| formula | symmetry | theory | remark | magnetic moment [μB per atom] |
|---|---|---|---|---|
| Hg2PtCl7 | P-1 | r2SCAN+rVV10 | - | 0.00 |
| ScRe | P4/nmm | PBE | - | 0.00 |
| MgI2 | P42/nmc | r2SCAN+rVV10 | - | 0.00 |
| ScMg2 | P4/nmm | r2SCAN | the magnetic order is undecided | 0.14 |
| BeAlB | F-43m | r2SCAN | - | 0.00 |
| PaPtZn2 | Fm-3m | r2SCAN | - | 0.00 |
| NaBaSc(BO3)2 | R-3 | r2SCAN | - | 0.00 |
| Ba4CuGaSi2 | Amm2 | r2SCAN+rVV10 | - | 0.00 |
| Si2N3H | Cmc21 | r2SCAN+rVV10 | - | 0.00 |
| La2Os | Pnnm | PBE | - | 0.00 |
| InSn2TaO8 | C2/c | r2SCAN | - | 0.00 |
| La2O2(CN2) | C2/m | r2SCAN | - | 0.00 |